(20-21)-oriented hexagonal MnRuAs surface in P-62m, #189 / r2SCAN / surface energy per unit area 1.4 J/m²
clinoenstatite (MgSiO3) in P21/c, (110) surface / r2SCAN / surface energy per unit area 1.1 J/m²
(210)-oriented orthorhombic Cs2GeTe4 surface in Pnma, #62 / r²SCAN+rVV10 (remark: perhaps lowered by a distortion) / surface energy per unit area 0.3 J/m²
KCuSn3 in I4mm, (105) surface / r2SCAN / surface energy per unit area 0.5 J/m²
(102)-oriented kesterite Cu2BeSnSe4 surface / r2SCAN (remark: may be polar) / surface energy per unit area 0.5 J/m²
CaPtCu in Pnma, (112) surface / r²SCAN+rVV10 / surface energy per unit area 1.3 J/m²
(301)-oriented tetragonal Ni5Ir4 surface in I4/mmm, #139 / r2SCAN / surface energy per unit area 2.2 J/m²
(110)-oriented monoclinic zinc pyroarsenate surface in C2/m, #12 / r²SCAN+rVV10 / surface energy per unit area 0.6 J/m²
(110)-oriented orthorhombic Ni5Si2 surface in Cccm, #66, spin-unpolarized / r2SCAN / surface energy per unit area 1.9 J/m²
(112)-oriented monoclinic Fe3CoGa surface in Cm, #8 / r2SCAN / surface energy per unit area 2.1 J/m²
(100)-oriented monoclinic Ca2Nb3O8 surface in C2/m, #12 / r2SCAN / surface energy per unit area 0.9 J/m²
(001)-oriented tetragonal ErB2C2 surface in P4/mbm, #127 / r2SCAN / surface energy per unit area 1.8 J/m²
(010)-oriented orthorhombic BaTa6O16 surface in Amm2, #38 / r2SCAN / surface energy per unit area 1.5 J/m²
(010)-oriented monoclinic AgCdAlTe3 surface in Cm, #8 / r2SCAN / surface energy per unit area 0.3 J/m²
HfZrOs2 in Fm-3m, (211) surface / r2SCAN / surface energy per unit area 2.9 J/m²
(112)-oriented tetragonal CoNiSi4 surface in P4/mmm, #123, spin-unpolarized / r2SCAN / surface energy per unit area 1.8 J/m²